RPBE//rev-vdW-DF2 run on reaction Rh(Me-amd)(CO)2* → Rh(CH3NC(CH3)NCH2)(CO)2* + H* on Rh(111) precovered with 1.9 Me-amd per nm², 1.57 nm² cell, Me-amd: N,N'-dimethylacetamidinate (remark: it binds differently on the clean surface) finished: energy of the transition state less that on the clean surface, both relative to the gas = 1.76 eV
rev-vdW-DF2 run on reaction HI* → H* + I* on Ru(0001) precovered with 1.9 (EtCp) per nm², surface cell area 1.59 nm² (remark: this method missed its lab check on clean surfaces' barriers; the clean surface's value is doubtful; the clean surface's cell may differ in width) finished: energy of the transition state less that on the clean surface, both relative to the gas = 0.23 eV